DFT results

According to r²SCAN+SOC, CdZnO2 (Cmc21) has a calculated E_g of 0.35 eV.
According to DFT (LDA), a freestanding sheet of Ga4Se3S (C2/m, monoclinic) (1 layer) has a calculated E_g of 1.92 eV.